DFT results

According to PET-OMat-S (machine-learned potential), TaSiC2 (space group R3m, no. 160) has a formation energy of 0.06 eV/atom.
According to PET-OMAD-S (machine-learned potential), a 2D slab of ordered As2Se1.5S1.5 (-1% uniaxial strain along a shortest lattice vector) (remark: doubtful: it relaxed to a cell whose proportions differ from the given one's by over 8%) has an energy relative to the unstrained cell of 0.157 meV/atom and a uniaxial stress, positive in tension of -0.103 N/m.